Task: estimate the r²SCAN+U+rVV10 result for K$_{3}$TlMn$_{2}$Br$_{8}$ [#164].
Answer: m$_{e}$* (∥ ab) 2.1 m0 and conduction-band effective mass along c 5.9 m0

Task: estimate the r²SCAN+rVV10 result for C$_{12}$H$_{8}$F$_{12}$I$_{2}$N$_{2}$ [#2].
Answer: m$_{e}$* at 5° from [1−1−1] 4.8 m0 and electron effective mass m$_{e}$* at 12° from a 9.2 m0

Task: estimate the r²SCAN+U+rVV10 result for CdMn$_{5}$Cl$_{12}$ [#12].
Answer: b-axis electron effective mass 1.3 m0 and effective electron mass in the a direction 1.3 m0

Q: What does DFT-r2SCAN give for Li$_{2}$ZnGeO$_{4}$ [#31]?
A: The effective electron mass in the a direction is 0.36 m0, the conduction-band effective mass along c is 0.41 m0 and the b-axis electron effective mass is 0.45 m0.

Q: What does DFT-r2SCAN give for CsNF6 [R-3m]?
A: The m$_{e}$* (∥ ab) is 2.1 m0 and the conduction-band effective mass along c is 1.9 m0.

Task: estimate the DFT-r2SCAN result for Ba$_{4}$Ti$_{11}$O$_{26}$ [#1].
Answer: electron effective mass m$_{e}$* at 13° from a 5.3 m0 and electron effective mass m* along a direction tilted 15° from the reciprocal axis b* 12 m0

Task: estimate the DFT-r2SCAN result for Na$_{3}$PrPm$_{2}$S$_{6}$ [#12].
Answer: b-axis electron effective mass 0.50 m0, effective electron mass in the a direction 0.50 m0 and conduction-band effective mass normal to the (001) plane 0.68 m0

Q: What does DFT-r2SCAN give for Ba$_{3}$ZnRu$_{2}$O$_{9}$ [#164]?
A: The m$_{e}$* (∥ ab) is 2.4 m0 and the conduction-band effective mass along c is 5.9 m0.